Task: estimate the r2SCAN result for tetragonal FeIrMn$_2$Os$_2$ [P4/mmm, No. 123].
Answer: G 149 GPa and modulus of elasticity 370 GPa

Q: What does r2SCAN give for monoclinic Al$_4$Nb$_{10}$Zn [P2/m, No. 10]?
A: The G is 80 GPa and the modulus of elasticity is 207 GPa.